Simulation summary

We ran ωB97M-V//ωB97X-D3(BJ) on the gas-phase dissociation BMe(NMe3) → B(NMe3) + CH3 (remark: not checked against measurements) and found that its bond dissociation energy (BDE) at 0 K is 3.65 eV. We ran DFT-r2SCAN on a Ga atom (bonded to 4 O; 3.27 Å from the defect) at an O vacancy holding one H (charge +1; as H on metal; the missing O was bonded to 3 In and 1 Ga; nearest metals In at 2.1 Å, In at 2.2 Å, Ga at 2.3 Å, In at 2.3 Å and Ga at 3.3 Å) in amorphous InGaZnO4 (remark: not checked against measurements; a learned potential made the glass; without the cell's charged background, about 0.2 eV higher per unit of positive charge; with the core hole its sign may differ) and found that its initial-state Ga 1s core-level binding energy shift relative to the Ga average in the defect-free film is 0.02 eV and its initial-state gallium 1s core-electron binding energy minus that of the same atom without the defect is -0.06 eV. When a Ga atom (bonded to 4 O; 3.78 Å from the defect) at interstitial H (charge +1; as a hydroxyl; nearest metals Ga at 2.3 Å, Zn at 2.4 Å, Ga at 2.5 Å, Zn at 2.7 Å and Ga at 2.9 Å) in a-In–Ga–Zn–O with cation ratio In:Ga:Zn = 1:2:1 is calculated with DFT-r2SCAN (remark: such values missed their lab check; a learned potential made the glass), the ⁷¹Ga quadrupolar coupling constant C_Q is 17.7 MHz and the electric-field-gradient (EFG) asymmetry η is 0.53. We ran CCSD(T)//ωB97X-D3(BJ) on the gas-phase dissociative electron attachment e⁻ + SiF3(NCO) → SiF2(NCO)⁻ + F (remark: not checked against measurements) and found that its E$_{th}$ (thermochemical, 0 K) is 4.46 eV. When a C atom (in CH3AlCl; bonded to 3 H and Al) of the adsorbed product of the step O-H* + AlMe2Cl → O-AlMeCl* + CH4 on α-cristobalite SiO$_2$(101) with 4.9 Q³ silanols/nm² (coverage 0.61 per nm²) is calculated with PBEsol ΔSCF on r2SCAN+rVV10 geometries (remark: not checked against measurements; the product may have lower forms), the C 1s XPS chemical shift vs. gas-phase Al(CH3)2Cl (its C bonded to 3 H and Al) is -0.64 eV. We ran r2SCAN+rVV10 on an N atom (bonded to 2 C and Sn; N-C 1.45 Å, N-Sn 2.04 Å) of intact adsorbed Sn(NMe2)4 on clean Si(100)-p(2×2) with buckled dimers (coverage 0.85 per nm²) (remark: at best metastable, as a reacted form is lower) and found that its height above the topmost non-hydrogen atom of the adsorbate-free surface is 4.6 Å. We ran RPBE on diffusion of the interstitial H along the (114)[1-10] symmetric tilt grain boundary in C11b WSi2 (remark: not checked against measurements) and found that its ΔE$_{seg}$ (reference: same defect in bulk WSi$_2$, negative = segregation favored) is -1.00 eV. When the reaction [C4H10N]H* + HfCp(NMe2)3 → [C4H10N]Hf(C5H5)(NMe2)2* + HNMe2 (HfCp(NMe2)3 = (cyclopentadienyl)tris(dimethylamido)hafnium) at a full inhibitor layer of butylamine (bound by BuNH2 → C4H11N*; 1.7 per nm²), less one molecule per cell, on amorphous Si$_3$N$_4$ with 4.3×10¹⁴ cm⁻² NH$_2$ and 4.3×10¹⁴ cm⁻² NH (1.16 nm² cell) is calculated with ωB97M-V//r2SCAN+rVV10 (remark: not checked against measurements; its edge-sharing tetrahedra may be unusually reactive; one patch of a glass that a learned potential made; the slab has a lower form), the apparent activation energy relative to the separated reactants is -0.55 eV, the energy barrier with respect to the adsorbed state is 0.76 eV, the ΔE$_{rxn}$ (separated reactants → adsorbed products) is -1.07 eV and the reaction energy from the separated reactants to the separated products is -1.04 eV. We ran r2SCAN with semicore states on an In atom (bonded to 5 O at 2.04 to 2.47 Å) in amorphous In-Ga-Zn oxide (In:Ga:Zn = 2:2:1) (defect-free, quenched sample 4) (remark: such values missed their lab check, which had only other elements; a learned potential made the glass) and found that its ¹¹⁵In quadrupolar coupling constant C_Q is -180 MHz. When the reaction Al(CH3)3* → Al(CH3)2* + CH3* on Al/Ni-terminated NiAl(110) precovered with 7.5 Cl per nm² (0.94 nm² cell) is calculated with harmonic transition-state theory on RPBE//rev-vdW-DF2, the log10(s$_r$) at 300 °C, with s$_r$ the reactive sticking coefficient without blocking by the layer is -21.2. When the reaction Si-F + NH3 → Si-NH2 + HF of one molecule with one Si-F bond in fluorosilicate glass (SiOF) with 7% F (modelled as Si36F8O68) (mean over 3 typical bonds) is calculated with r2SCAN+rVV10 (remark: barely checked against measurements; the glass is a bond-switching model; probably about 0.2 eV too low, to judge by coupled cluster on molecules), the E$_{TS}$ (vs. free gas + empty glass) is 0.83 eV and the barrier height from the molecule's lowest-energy configuration adjacent to the bond is 1.29 eV. We ran r2SCAN on r2SCAN+rVV10 geometries on a C atom (in C2H6ClSi; bonded to 3 H and Si; one of 2 alike) of reacted SiMe2Cl2 (split into C2H6ClSi (on Ir) and Cl (on Ir)) on pristine iridium (111) substrate (coverage 0.98 per nm²) (remark: other products may be lower) and found that its ground-state Bader charge of C is -0.76 e, its q$_{Bader}$(C) with the core hole (hole charge included) is -1.42 e and its increase in the adsorbate's Bader electron population with the core hole (an overestimate of the charge transfer) is 0.64. We ran r2SCAN+rVV10 on rescaled rev-vdW-DF2 geometries on substitutional Ni at the Ta site 0.8 Å below the Si-terminated TaSi$_2$(10$\bar{1}$2) surface (remark: the same calculation in rev-vdW-DF2 missed its lab check on pure metals) and found that its energy of substituting an atom from ferromagnetic solid nickel for tantalum, with the removed atom going to solid tantalum is 0.94 eV and its solute segregation energy (zero at the corresponding site 4.2 Å deep, negative where this site is more stable) is -1.73 eV. When the reaction SiH$_2$I$_2$(g) + Si$_2$H$_6$(g) → SiH$_3$SiH$_2$I(g) + SiH$_3$I(g) is calculated with PBE0-D3(BJ)//ωB97X-D3(BJ) (remark: not checked against measurements), the H(products) − H(reactants) at 298 K is -2.5 kJ mol⁻¹. We ran HSE06+rVV10 on r2SCAN+rVV10 geometries on one Ru atom on a free-standing pristine HfS$_2$ monolayer with the octahedral 1T structure (remark: the same calculation in r2SCAN+rVV10 missed its lab check) and found that its maximum binding energy over all sites, relative to the free atom (positive = bound) is 4.27 eV and its transition-state energy relative to the isolated atom, for passage through the sheet is -1.46 eV. We ran r2SCAN + Landauer transport on O at the Σ7 (21$\bar{3}$0)[0001] symmetric tilt grain boundary in hcp Ru (interstitial, 1.64 solute atoms per nm²) (remark: this method missed its lab check on pure metals' clean boundaries) and found that its added area-specific resistance vs. the undoped boundary is 0.128 fΩ m², its specific resistance is 0.704 fΩ m², its average electron reflection coefficient is 50.8 % and its areal Landauer conductance is 0.7218 ×10¹⁵ S/m². We ran r2SCAN+rVV10 on the ligand transfer O* + CF4 → O-CF3* + F*, which hands F to a top Hf atom (originally bonded to 6 O) on m-HfO$_2$($\bar{1}$11), clean surface (1.31 nm² cell) (remark: not checked against measurements; the ligand ends on another atom) and found that its reaction energy from the separated reactants to the product, at the best site found is -2.68 eV. We ran r2SCAN+rVV10 on the reaction [C5H7O2]* + HfCl4 → Cl* + [C5H7O2]HfCl3* at a full inhibitor layer of acetylacetone (enol) (bound by Hacac + OH* → C5H7O2* + H2O; 2.0 per nm²) on non-crystalline TiO$_2$ with 4.1 surface OH groups per square nanometer (1.46 nm² cell) (remark: one patch of a glass that a learned potential made) and found that its Bader charge of the reacting Ti atom at the transition state is 2.31 e, its Bader charge of the reacting O atom at the transition state is -1.27 e, its Bader charge of the reacting Hf atom at the transition state is 2.54 e and its Bader charge of the reacting Cl atom at the transition state is -0.71 e. We ran a collision-limit estimate on ωB97M-V//PBE0-D3(BJ) on the gas-phase reaction Zr(MeCp)F3 → Zr(MeCp)F2 + F (remark: not checked against measurements) and found that its log10 of the upper limit to the high-pressure-limit rate constant (s⁻¹) at 200 °C is -51.8, its log10 of the upper limit to the high-pressure-limit rate constant (s⁻¹) at 300 °C is -39.7 and its log10 of the upper limit to the high-pressure-limit rate constant (s⁻¹) at 400 °C is -31.3. We ran PBEsol on r2SCAN geometries on an extra Ru atom in hydrogenated amorphous silicon carbonitride (SiCN:H) with 21% H (mean over cells' lowest sites) (remark: not checked against measurements; the glass is a bond-switching model; charge or spin leaves the guest in some cells; the guest binds to a flaw of the glass in some cells; this method may prefer other sites; inside a band) and found that its (3+/2+) charge transition level above the VBM is -0.46 eV. We ran rev-vdW-DF2//r2SCAN+rVV10 on the reaction Al(Me2amd)3* + 3 H* (on O) → Al vacancy holding 3 H + Al(Me2amd)3(g) (Me2amd = N,N'-dimethylacetamidinate) at a top Al atom (originally bonded to 3 O) on unmodified α-Al$_2$O$_3$(0001) surface (1.37 nm² cell) (remark: not checked against measurements; a state may be metastable) and found that its desorption energy of the volatile etch product is 3.79 eV. When an In atom (bonded to 4 O and 1 H; to 5 O without the defect; 1.86 Å from the defect) at an O vacancy holding one H (charge +1; as H on metal; the missing O was bonded to 1 In and 2 Ga; nearest metals Ga at 2.1 Å, In at 2.3 Å, Ga at 2.7 Å, Ga at 3.3 Å and In at 3.5 Å) in a-In-Ga-O (cation ratio In:Ga = 3:1) is calculated with HSE06 on r2SCAN geometries (remark: such values missed their lab check, which had only other elements; a learned potential made the glass), the ¹¹⁵In quadrupolar coupling constant C_Q is -255 MHz. When a C atom (bonded to H, N and 2 C; one of 2 alike) of intact adsorbed SiH3(NiPr2) on bare NiSi(010), in the setting Pnma, whose b is the shortest axis (coverage 0.89 per nm²) is calculated with PBEsol ΔSCF on r2SCAN+rVV10 geometries (remark: its lab check passed, but had no case like this; the thin slab distorts; the surface is metastable, as it has a lower form), the Fermi-referenced C 1s XPS binding energy calibrated to a single measured peak is 286.23 eV. We ran r2SCAN + harmonic transition-state theory on a Ga dangling bond (backed by two As and one O) near the interface of Al2O3 on cation-terminated In0.5Ga0.5As(001) (0.5 Å into the In0.5Ga0.5As from interface 2, the lower cation-terminated (001) face of In0.5Ga0.5As against Al2O3, total charge +1, reaction: Ga-H → bare Ga + H in a nearby bond) (remark: one path at one site in one model; the bonds that change differ from those named; the products have a lower arrangement; only H's modes are counted, with one too many at the saddle; no tunnelling; not checked against measurements) and found that its factor by which the reverse reaction is faster with hydrogen than with deuterium at 125 °C is 1.0 and its factor by which the reverse reaction is faster with hydrogen than with deuterium at 400 °C is 1.0.